DFT results

Calculations on Ga5NPAs3 in Imm2 with r²SCAN yield a harmonic average of the effective mass of holes over crystal directions of 0.136 m₀.